Ir5Pt3Ni2 in Cm, Cm order with 55% unlike pairs by PET-OMat-S (machine-learned potential) -> formation energy per atom 0.06 eV per atom
Fe4Mn3Ni in Pmmm by PET-OMat-S (machine-learned potential) -> formation energy per atom 0.10 eV per atom
Sr3N2 in R-3c by PET-MAD-S 1.6 (machine-learned potential) -> formation energy per atom -0.68 eV per atom [experimental value: Sr3N2 (phase not stated): formation enthalpy = -394 kJ/mol, or -0.817 eV/atom (298 K)]
Hg4S2SeTe in I-42m by SCAN (remark: doubtful: it includes the strain energy of another functional's geometry) -> formation energy per atom -0.15 eV per atom
ScHfN in P-6m2 by DFT-PBEsol -> formation energy per atom -1.37 eV per atom
Ba2CdSeO6 in Fm-3m by DFT-HSE06 (remark: doubtful: it includes the strain energy of another functional's geometry) -> formation energy per atom -1.77 eV per atom
Au3SiTe4 in I-42m by PBEsol+D3(BJ) (remark: doubtful: it includes the strain energy of another functional's geometry) -> formation energy per atom 0.15 eV per atom
MgNb2C in R3m by DFT-PBEsol -> formation energy per atom -0.33 eV per atom
HgGa2Te2Se2 in P1 by DFT-HSE06 (remark: doubtful: it includes the strain energy of another functional's geometry) -> formation energy per atom -0.50 eV per atom
As3SeS2Cl3 in P1, P1 order with 53% unlike pairs by rev-vdW-DF2 (remark: doubtful: it includes the strain energy of another functional's geometry) -> formation energy per atom -0.46 eV per atom
CdBe3S3Se in Amm2 by DFT-r2SCAN -> formation energy per atom -0.90 eV per atom
Os8Al in I4/mmm by r2SCAN-L (remark: doubtful: it includes the strain energy of another functional's geometry) -> formation energy per atom 0.47 eV per atom
Pd5Sn in Pmmn by DFT-HSE06 -> formation energy per atom -0.50 eV per atom
MgPbSeTe in Pmm2 by DFT-PBEsol -> formation energy per atom -0.65 eV per atom
WN in P63mc by SCAN (remark: doubtful: it includes the strain energy of another functional's geometry) -> formation energy per atom -0.03 eV per atom [experimental value: WN (phase not stated): formation enthalpy = -24 kJ/mol, or -0.124 eV/atom]
Sc2CuIn3 in P3m1 by DFT-PBEsol -> formation energy per atom -0.36 eV per atom
Cs2TlInCl6 in P4/mmm by DFT-r2SCAN -> formation energy per atom -1.63 eV per atom
LaZn2GeSb in P4/nmm by PET-OMat-S (machine-learned potential) -> formation energy per atom -0.40 eV per atom
Sr2ZnO3 in P-3m1 by AM05 (remark: doubtful: it includes the strain energy of another functional's geometry) -> formation energy per atom -2.11 eV per atom
Hf3Ru in Pm-3n by DFT-HSE06 (remark: doubtful: it includes the strain energy of another functional's geometry) -> formation energy per atom -0.09 eV per atom
Cu2Pb2PBi3 in C2 by SOGGA (remark: doubtful: it includes the strain energy of another functional's geometry) -> formation energy per atom 0.26 eV per atom
ZrCu6Al in P4/mmm by DFT (LDA) (remark: doubtful: it includes the strain energy of another functional's geometry) -> formation energy per atom -0.03 eV per atom
Ge2Sn4Se5Te in P3m1 by N12 -> formation energy per atom -0.30 eV per atom
Cs3RbOCl2 in Immm by DFT-PBEsol -> formation energy per atom -1.57 eV per atom